Simulation summary

monoclinic Cs2PaSe3 (C2/m) by r2SCAN+rVV10 → electron DOS effective mass 8.0 m0, effective conduction band density of states (300 K) 5.7e+20 cm^-3, spacing of the two lowest conduction bands in the spin channel of the CBM 0.02 eV, hole density-of-states effective mass 27 m0, effective valence band density of states (300 K) 3.6e+21 cm^-3, spacing between the uppermost valence band and the next one of like spin 1.53 eV
Fr4HfS4 (I-42m) by r2SCAN+rVV10 → electron DOS effective mass 0.38 m0, effective conduction band density of states (300 K) 5.8e+18 cm^-3, energy separation to the next conduction band 0.87 eV, hole effective mass 2.5 m0, hole density-of-states effective mass 4.5 m0, effective valence band density of states (300 K) 2.4e+20 cm^-3